[ωB97M-V//ωB97X-D3(BJ)] gas-phase EI fragmentation pathway SiHF2I + e⁻ → SiF2I + H⁺ + 2e⁻ (remark: not checked against measurements): thermodynamic energy threshold E_thr at 0 K = 17.42 eV
[ωB97X-D3(BJ)] gas-phase TS for protolytic formation of AlClF2 from AlF3 and HCl with release of HF, S = 0 pathway: length of the breaking Al–F bond = 1.78 angstrom, bond order (Mayer) of the Al–F bond undergoing cleavage = 0.72, length of the breaking H–Cl bond = 1.50 angstrom, bond order (Mayer) of the H–Cl bond undergoing cleavage = 0.55, length of the developing aluminum–chlorine bond = 2.28 angstrom, Mayer bond order of the developing aluminum–chlorine bond = 0.69
[r2SCAN-D4//rev-vdW-DF2] solid Ni(C7H14NS2)2 (C7H14NS2 has SMILES CCCN(CCC)C(=S)[S-]), type: molecular crystal, space group: P-1, Z (primitive): 2, model: ordered (actual crystal disordered) (remark: the same calculation in rev-vdW-DF2 missed its lab check on differences between like compounds): ΔE_sub (static, no vibrations) = 167.3 kJ mol⁻¹, enthalpy of sublimation at 298 K = 164.0 kJ mol⁻¹, van der Waals (D4) contribution to the static-lattice sublimation energy = 102.6 kJ mol⁻¹
[r2SCAN ΔSCF on r2SCAN+rVV10 geometries] clean NiAl(110), C atom (bonded to O and Cr, and to Ni of the surface; one of 2 alike) of intact adsorbed Cr(CO)6, adsorption density 1.08 nm⁻² (remark: its lab check passed, but had no case like this; at best metastable, as a reacted form is lower): EB(C 1s) (EF = 0, calibrated to one experimental line) = 285.46 eV
[HSE06] 4H-SiC, C monovacancy adjacent to a substitutional O impurity at the C site, 4H polytype, charge -1, spin 1/2, on the hexagonal site of C and the quasi-cubic site of C, about Cs symmetry, nucleus: Si with 3 C at 1.90 to 1.97 Å and 1 Si at 2.42 Å, 2.42 Å from the atom with the most spin, mean of 2 alike (remark: the isotropic part lacks core polarization): weakest principal silicon-29 hyperfine coupling = -80.6 MHz, median-magnitude eigenvalue of A(²⁹Si) = -86.0 MHz, ²⁹Si principal hyperfine coupling constant of largest magnitude = -114 MHz
[r2SCAN] F on O's site in amorphous In-Ga-Zn oxide (In:Ga:Zn = 1:3:2), charge -1, as a fluoride ion, with two electrons trapped near it, with F bonded to Ga at 1.97 Å, In at 2.15 Å (remark: a learned potential made the glass; in a larger cell the conduction band may take its electrons): highest defect-mode frequency in the harmonic, fixed-host approximation = 358 cm-1, AIM charge q(F) of that atom = -0.80 e
[r2SCAN+rVV10] clean Ru(10-10), (dimethylamino)trimethylsilane adsorbed, supercell area of 0.92 nm² (remark: r2SCAN+rVV10's magnetism here may be an artefact): adsorption energy of the intact molecule, negative when bound = -1.87 eV
[RPBE//r2SCAN+rVV10] clean W(110), reaction toluidine → C7H8N* + H* (by N-H scission; toluidine = p-toluidine), supercell area of 1.13 nm² (remark: r2SCAN+rVV10 missed its lab check on barriers): barrier height measured from the adsorbed state = 0.84 eV, ΔETS (vs. separated reactants) = -0.41 eV
[rev-vdW-DF2//r2SCAN+rVV10] amorphous HfO2 with 6.7 F per nm², reaction Hf* + F* + SiBr4(g) → HfBr* + SiFBr3(g) at a top Hf atom (originally bonded to 5 F and 1 O), 1.19 nm² cell (remark: not checked against measurements; one patch of a glass that a learned potential made; the surface is metastable, as it has a lower form): energy of reaction for ligand uptake = -0.29 eV
[r2SCAN] polar orthorhombic (Pca21) ZrO2 with Ba on 3.12% of the cation sites and compensating vacancies on 1.56% of the O sites, (001) film at -2% biaxial strain, one quasi-random Zr31BaO63 cell (remark: not checked against measurements): mean static dielectric constant at fixed strain = 24.3, through-thickness static dielectric constant at fixed strain = 27.5, ε∞ (mean) = 5.02, static dielectric constant along the long a axis at fixed strain = 20.9, ε22^S (static) = 24.4, static k value along the polar c axis at fixed strain = 27.5
[rev-vdW-DF2//r2SCAN+rVV10] a-Al2O3 with a surface OH coverage of 7.2 per nm², reaction Si(nPr)Cl3 → SiC3H7Cl2* + Cl* (Si(nPr)Cl3 = trichloro(propyl)silane), supercell area of 1.11 nm² (remark: r2SCAN+rVV10 missed its lab check on barriers; includes a surface proton's move; one patch of a glass that a learned potential made; the slab has a lower form): barrier height measured from the adsorbed state = 0.40 eV
[LDA] (Y, Nb)-codoped t-ZrO2 (P42/nmc) with dopants on 3.12% and 3.12% of cation sites, respectively, fully relaxed Zr30YNbO64 supercell, one special quasi-random structure (remark: not checked against measurements): ε∞ (mean) = 5.60
[r2SCAN ΔSCF on r2SCAN+rVV10 geometries] clean Ir(111), C atom (in C2H5; bonded to 3 H and C; one of 2 alike) of the adsorbed product of the step ZnEt* → Zn* + Et* (earlier: ZnEt2 dissociates at its bond to Et), adsorption density 0.98 nm⁻² (remark: not checked against measurements; the product may have lower forms): C 1s binding energy shift relative to C bonded to 3 H and C in gas-phase diethylzinc, after adding the work function of the adsorbate-free surface = -1.16 eV, initial-state part of the C 1s shift (relative to C bonded to 3 H and C in gaseous ZnEt2, after adding the adsorbate-free surface's work function) = 1.15 eV, final-state (screening) part of the C 1s shift (relative to C bonded to 3 H and C in gaseous ZnEt2, after adding the adsorbate-free surface's work function) = -2.31 eV
[r2SCAN+rVV10//rev-vdW-DF2] CH2CCH2* on Cu(111) (remark: the same calculation in rev-vdW-DF2 missed its lab check): adsorption energy (negative values indicate binding) = -1.00 eV, ΔEf [CH4(g)/H2(g) reference] = 4.20 eV
[binary-encounter-Bethe (BEB) theory on Hartree-Fock orbitals with an ωB97M-V threshold] gaseous Zr(SiH3)(OMe)3, name: trimethoxo(silyl)zirconium (remark: not checked against measurements; Hartree-Fock's electronic state may differ from DFT's): total electron impact ionisation cross-section at 10 eV = 0.427 Å², total electron impact ionisation cross-section at 12 eV = 0.969 Å², total electron impact ionisation cross-section at 15 eV = 3.21 Å², total electron impact ionisation cross-section at 20 eV = 7.44 Å², total electron impact ionisation cross-section at 30 eV = 14.1 Å², total electron impact ionisation cross-section at 50 eV = 19.7 Å²
[ωB97M-V//r2SCAN+rVV10] amorphous Si3N4 surface with 4.3 NH2 nm⁻² and 4.3 NH nm⁻², reaction C2H3O2* + H2O → AcOH + OH* at a full inhibitor layer of acetic acid (bound by AcOH + NH2* → C2H3O2* + NH3; 4.3 per nm²), supercell area of 1.16 nm² (remark: r2SCAN+rVV10 missed its lab check on layers' densities and losses; its edge-sharing tetrahedra may be unusually reactive; one patch of a glass that a learned potential made; the slab has a lower form): reaction energy from the separated reactants to the adsorbed products = -0.84 eV, reaction energy including product desorption, relative to the separated reactants = 0.03 eV, product desorption energy = 0.86 eV